compound, space group, system, method, remark, result, experimental value
GaSbSe2Te, Pm, "two-dimensional (2D) nanosheet, 1 layer", HSE06+D3, -, mean nearest-neighbour distance 2.607 Å; out-of-plane distance between the outermost atoms 7.325 Å; lattice constant a 3.914 Å; b 7.006 Å, -
ordered Zr0.25Ti0.75O2, Pm, -, hybrid DFT (HSE06), -, volume 12.1 Å^3/atom, -
Bi2PdSn3Sr3, -, "film, in (10-10) orientation,, about 14 Å thick (on the ordered crystal's own axes), with Ca for the outermost Sr", DFT (r2SCAN), -, E_vac − EF 3.40 eV, -
Cu2O7Sr3, I4/mmm, "Ca on the Sr site (CaSr) (9-fold site), 1 in 12", r²SCAN+D3(BJ)-ATM+SOC, doubtful: it includes the strain energy of another functional's geometry, substitutional energy 0.03 eV, -
wurtzite-derived MoN4Zn3, -, "vanadium on the Mo site, 1 in 4", hybrid DFT (HSE06), -, calculated widest band gap in the vicinity of the Fermi level 3.091 eV; calculated E_gap (HOMO-LUMO) 0.000 eV, -
Mg2O4Si, Cmc21, "Ca on the Mg site (CaMg) (4-fold site), 1 in 12", hybrid DFT (HSE06), -, calculated widest band gap in the vicinity of the Fermi level 6.524 eV; calculated E_gap (HOMO-LUMO) 6.524 eV, "undoped Mg2O4Si (forsterite, Pnma): band gap 8.7 eV (300 K, normal-incidence specular reflectance)"
MgZn3Ag2F10, Cm, -, hybrid DFT (HSE06), -, calculated energy gap 3.68 eV, -
MgCe, Pm-3m, "(110) surface, 16.0 Å film", DFT (PBEsol), -, E_vac − EF 2.82 eV, -
Mo4Nb3W2, P-3m1, -, N12, -, electronic density of states near the Fermi level (within about 0.4 eV) 0.540 states/eV per atom, -
(101)-oriented Ag2Mg3Rh surface, P4/mmm, 9.1 Å film, MS1, -, E_vac − EF 3.75 eV, -
Au6La, C2/c, -, DFT (PBEsol), -, volume 19.4 Å^3/atom, -
Ag8Al7Sn, Cm, far pair, DFT (PBEsol), -, electronic density of states near the Fermi level (within about 0.4 eV) 0.292 states/eV per atom, -
(110)-oriented PdRhYZn surface, F-43m, 9.1 Å film, SevenNet-l3i5 (machine-learned potential), -, surface energy per unit area 0.74 J/m^2, -
(100)-oriented AcOPZn surface, P4/nmm, 18.3 Å film, DFT (r2SCAN), -, surface energy per unit area 0.92 J/m^2, -
(110)-oriented CoGaMnNb surface, F-43m, 6.2 Å film, hybrid DFT (HSE06), doubtful: it includes the strain energy of another functional's geometry, surface energy per unit area 1.09 J/m^2, -
PtPdTe2Se2, Pc, "(010) surface, 6.5 Å film", HISS+SOC, -, ionization potential (IP) 5.84 eV, -